Computed values

DFT-r2SCAN predicts that the (110) surface of Hf2RuZn (P4/mmm) (13.6 Å film) has a mean distance to the nearest neighbour of 2.756 Å, a distance between the film's outermost nuclei of 11.53 Å and a shortest distance between two atoms of 2.640 Å.
DFT-r2SCAN predicts that Sc$_2$AsSb(11$\bar{2}$0) (R$\bar{3}$m, No. 166) (film thickness 7.9 Å) has a mean distance to the nearest neighbour of 2.711 Å, a distance between the film's outermost nuclei of 6.536 Å and a shortest distance between two atoms of 2.639 Å.
DFT-HSE06 predicts that the (100) surface of Cd2SnSiAs4 (I-4) (9.0 Å film) has a mean distance to the nearest neighbour of 2.490 Å, a distance between the film's outermost nuclei of 8.957 Å and a shortest distance between two atoms of 2.352 Å.
DFT-r2SCAN predicts that W$_4$Cr$_5$(110) (I4/mmm, No. 139) (film thickness 12.6 Å) has a mean distance to the nearest neighbour of 2.498 Å, a distance between the film's outermost nuclei of 10.43 Å and a shortest distance between two atoms of 2.377 Å.
DFT-HSE06 predicts that the (101) surface of BaSr2Sc2O6 (I4/mmm) (12.0 Å film) has a mean distance to the nearest neighbour of 2.133 Å, a distance between the film's outermost nuclei of 11.50 Å and a shortest distance between two atoms of 1.917 Å.
DFT-PBEsol predicts that a (010)-oriented slab of Ta$_5$Sn (around 14 Å thick, {110} surface in the parent cubic setting, substitutional W on the outermost Ta sites) has a mean distance to the nearest neighbour of 2.759 Å, a height between the outermost atoms of 11.36 Å and a distance from a replaced site to the nearest atom of the rest of the film of 2.664 Å.
DFT-r2SCAN predicts that the (101) surface of Sc4ZrPd5 (P4/mmm) (9.5 Å film) has a mean distance to the nearest neighbour of 2.721 Å, a distance between the film's outermost nuclei of 8.666 Å and a shortest distance between two atoms of 2.669 Å.
DFT-r2SCAN gives PdCu$_3$Ga$_3$(0001) (P6$_3$/m, No. 176) (film thickness 6.3 Å) a mean distance to the nearest neighbour of 2.566 Å, a distance between the film's outermost nuclei of 4.512 Å and a shortest distance between two atoms of 2.549 Å.
DFT-r2SCAN predicts that CuFe$_2$S$_3$(010) (Pnma, No. 62) (film thickness 9.6 Å) has a mean distance to the nearest neighbour of 2.149 Å, a distance between the film's outermost nuclei of 8.830 Å and a shortest distance between two atoms of 2.113 Å.
DFT-HSE06 predicts that Zn$_5$S$_2$SeTe$_2$(100) (I$\bar{4}$m2, No. 119) (film thickness 4.0 Å) has a mean distance to the nearest neighbour of 2.375 Å, a distance between the film's outermost nuclei of 3.614 Å and a shortest distance between two atoms of 2.248 Å.
DFT-r2SCAN predicts that Pt$_3$Au$_2$Cu$_4$(100) (C2/m, No. 12) (film thickness 4.0 Å) has a mean distance to the nearest neighbour of 2.569 Å, a distance between the film's outermost nuclei of 2.779 Å and a shortest distance between two atoms of 2.509 Å.
DFT-HSE06 gives the (010) surface of Sr2SiO4 (P21/m) (14.2 Å film) a mean distance to the nearest neighbour of 1.868 Å, a distance between the film's outermost nuclei of 13.60 Å and a shortest distance between two atoms of 1.620 Å.
DFT-r2SCAN predicts that Cd3SSeTe(100) surface (Imm2) (slab thickness = 4.4 Å) has a mean distance to the nearest neighbour of 2.559 Å, a distance between the film's outermost nuclei of 4.100 Å and a shortest distance between two atoms of 2.462 Å.
DFT-r2SCAN gives YAg$_8$(110) (I4/mmm, No. 139) (film thickness 18.6 Å) a mean distance to the nearest neighbour of 2.897 Å, a distance between the film's outermost nuclei of 16.89 Å and a shortest distance between two atoms of 2.871 Å.
DFT-HSE06 predicts that Cu$_2$AlBS$_4$(100) (I$\bar{4}$, No. 82) (film thickness 10.1 Å) has a mean distance to the nearest neighbour of 2.033 Å, a distance between the film's outermost nuclei of 10.46 Å and a shortest distance between two atoms of 1.789 Å.
DFT-PBEsol gives NiBi$_2$O$_6$(001) (P4$_2$/mnm, No. 136) (film thickness 9.8 Å) a mean distance to the nearest neighbour of 1.953 Å, a distance between the film's outermost nuclei of 8.022 Å and a shortest distance between two atoms of 1.814 Å.